First-principles data

| Crystal | Symmetry | Case | Method | Theoretical widest gap near the Fermi level [eV] | Theoretical gap between filled and empty levels [eV] |
|---|---|---|---|---|---|
| Li₅NbO₅ | C2/c | neutral vacant oxygen site (site 3 of 3), 44 atoms per supercell | HSE06 | 3.463 | 1.613 |